Calculated properties

| formula | symmetry | case | method | remark | height of the highest saddle point above the substitutional configuration of the diffusing atom [eV] |
|---|---|---|---|---|---|
| Ta | P42/mnm | Ru migration by the interstitial mechanism | RPBE on r²SCAN geometries | the same calculation in r2SCAN missed its lab check | 4.18 |